defect chalcopyrite CdGa2Se4 (I-4)
functional: PBEsol
energy of formation: -0.59 eV per atom

ZrSn2Te6 (P-31m)
functional: LDA
energy of formation: -0.32 eV per atom

YAu2Si2 (I4/mmm)
functional: r2SCAN
energy of formation: -0.61 eV per atom

RbBa2SbO (P4/mmm)
functional: r2SCAN
energy of formation: -1.68 eV per atom

LiAgGa2Se4 (I-4)
functional: MACE-MPA-0+D3(BJ) (machine-learned potential)
energy of formation: -0.68 eV per atom

Al3BP3Sb (Amm2)
functional: PET-MAD-S 1.6 (machine-learned potential)
energy of formation: -0.39 eV per atom

Na4BaAs2 (R-3m)
functional: r2SCAN
energy of formation: -0.76 eV per atom

ordered In0.4Al0.6N (I-4m2)
functional: PET-OMAD-S (machine-learned potential)
energy of formation: -0.84 eV per atom

BaSr2Ca3Si2Cl4 (C2)
functional: PET-OMat-S (machine-learned potential)
energy of formation: -1.47 eV per atom

Dy2ScInO (P4/mmm)
functional: r2SCAN
energy of formation: -1.60 eV per atom

TaW2Mo2 (I4/mmm)
functional: MACE-MPA-0 (machine-learned potential)
energy of formation: -0.08 eV per atom

Cu2ZnGeSe2S2 (C2)
functional: SevenNet-l3i5 (machine-learned potential)
energy of formation: -0.41 eV per atom

fluorite CeO2
functional: RPA@r²SCAN
energy of formation: -3.70 eV per atom
measured: formation enthalpy = -3.7612 eV/atom (298 K)

Ca2PdAu (Fm-3m)
functional: HSE06
energy of formation: -0.74 eV per atom

Bi7SbO12 (P1)
functional: PBEsol
energy of formation: -1.24 eV per atom

ordered Ca2Si0.5Ge0.5 (R-3m)
functional: r2SCAN
energy of formation: -0.63 eV per atom